We ran r2SCAN+rVV10 on a C atom (bonded to 2 H, C and Si) of intact adsorbed Si(nPr)Cl3 on clean Ru(0001) (coverage 0.99 per nm²) (remark: at best metastable, as a reacted form is lower) and found that its minimum C–H bond length is 1.10 Å, its length of the longest carbon–hydrogen bond is 1.11 Å, its bonded C–C distance is 1.53 Å, its bond distance R(C–Si) is 1.84 Å and its height above the topmost non-hydrogen atom of the adsorbate-free surface is 3.4 Å.